PBE0-D3(BJ)/SMD//B3LYP-D4 gives the aqueous cleavage of the Si-B bond of SiH2(OH)-BH3⁻ (a cluster model of boron-doped silicon) by HF with H3O⁺ (3 extra explicit H2O, [preassociated etchant] = 1 M, direct route, no adduct) (remark: this method missed its lab check) a Gibbs energy of the reactant complex relative to the separated reactants (25 °C) of 3.4 kJ/mol, a Gibbs energy of the first transition state relative to the separated reactants (H transfer, 25 °C) of 57.5 kJ/mol, a Gibbs energy of the intermediate relative to the separated reactants (with the bond whole, 25 °C) of -10.0 kJ/mol, a Gibbs energy of the second transition state relative to the separated reactants (Si-F forms, Si-B breaks and 2 H transfers, 25 °C) of 5.6 kJ/mol and a Gibbs energy of the product complex relative to the separated reactants (25 °C) of -87.9 kJ/mol.

r2SCAN ΔSCF on r2SCAN+rVV10 geometries gives an O atom (bonded to O, and to Ge of the surface) of intact adsorbed O3 on pristine Si0.5Ge0.5(100) with buckled dimers in a p(2×2) arrangement (surface coverage 0.82 nm⁻²) (remark: not checked against measurements; one random arrangement of the alloy; at best metastable, as a reacted form is lower) an initial-state part of the O 1s shift (relative to O bonded to O in gaseous O3) of -1.44 eV.